Calculated properties

Q: What does PBEsol at r2SCAN's lattice give for C replacing O neighboring Ti replacing Hf in o-hafnium(IV) oxide (Pca21) (charge state -2, 4-fold coordinated O site, C1 symmetry)?
A: The C–Ti bond length at the defect is 1.872 Å.

Q: What does r2SCAN+rVV10 give for MeSH adsorbed on 4H-SiC(0001), with one OH on each top Si atom (not dissociated, surface concentration 1.02E14 cm-2) (remark: an idealized termination)?
A: The shortest H-bond distance r(H···S), surface O-H donor is 2.36 Å, the maximum adsorption-induced S–C bond length change is 0.002 Å, the maximum adsorption-induced C–H bond length change is 0.001 Å and the maximum adsorption-induced S–H bond length change is 0.000 Å.

Q: What does rev-vdW-DF2 give for the reaction cyclo[C(CH2CH3)CH2CH2CHCH]* → EtCpH* + H* on Ru(10-15) (EtCpH: 1-ethylcyclopentadiene)?
A: The C-H separation at the saddle point for the dissociating bond is 1.49 Å, the transition-state imaginary-mode wavenumber with immobile slab atoms, sign dropped is 811 cm⁻¹, the net charge on the adsorbate at the saddle point (Bader partitioning) is -0.24 e and the zero-point energy correction to the forward activation energy is -0.13 eV.

Q: What does DFT-r2SCAN give for a Zn atom (bonded to 4 O; 2.70 Å from the defect) at an O vacancy holding one H (charge +1; as H on metal; the missing O was bonded to 1 In, 2 Ga and 1 Zn; nearest metals Ga at 1.7 Å, In at 2.5 Å, Ga at 2.6 Å, Zn at 2.7 Å and Ga at 3.4 Å) in low-density non-crystalline InGaZnO4 (mass density 5.53 g/cm³) (remark: not checked against measurements; a learned potential made the glass; without the cell's charged background, about 0.2 eV higher per unit of positive charge; with the core hole its sign may differ)?
A: The initial-state Zn 1s core-level binding energy shift relative to the Zn average in the defect-free film is 0.40 eV and the Zn 1s binding energy shift without final-state effects, relative to the same atom in the absence of the defect is 0.18 eV.

Q: What does r2SCAN+rVV10 give for HfBr4 adsorbed on amorphous Si2N2O with 1.7 NH2, 3.4 OH and 3.4 NH per nm² (coverage 0.85 per nm², intact) (remark: one small patch, and a learned potential made the glass; the surface is metastable, as it has a lower form)?
A: The deformation energy of the surface is 0.87 eV, the adsorbate strain energy (distortion/interaction analysis) is 1.05 eV, the adsorbate-surface interaction energy E_int at the adsorbed geometry is -3.65 eV, the E_c^nl contribution to E_ads is -0.50 eV, the ΔZPE of adsorption is 0.02 eV and the highest harmonic wavenumber of the adsorbate is 240 cm⁻¹.

Task: estimate the RPBE//rev-vdW-DF2 result for C2H5* dissociation into CH3* and CH2* on the N/Ti-terminated TiN(100) surface (remark: not checked against measurements).
Answer: reaction energy E_rxn, non-interacting separate adsorbates 1.44 eV

Task: estimate the RPBE ΔSCF on r2SCAN+rVV10 geometries result for a C atom (bonded to H and 2 C) of intact adsorbed RuCp2 on bare (110)-oriented tungsten surface (coverage 0.88 × 10¹⁴ cm⁻²) (remark: its lab check passed, but had no case like this; partly dissociated, with a bond stretched by over 18%).
Answer: C 1s binding energy (referenced to the Fermi level, calibrated to one measured line) 284.23 eV

Q: What does ωB97M-V/SMD//B3LYP-D4 give for aqueous-phase rupture of the Si–O linkage in Si(OSiH3)(OH)2-OSiH3, a cluster mimicking SiO2, by OH⁻ in the presence of N(CH3)4⁺ (associative reaction path, 1 M etchant as a preformed complex, 3 added explicit waters) (remark: this method missed its lab check; the change with temperature is unreliable)?
A: The free energy of activation ΔG_act (80 °C, max. rise from reactants or any prior minimum) is 59.7 kJ mol⁻¹ and the log10 k (Eyring, per bond, k in s⁻¹, 80 °C, 1 M preassociated etchant) is 4.0.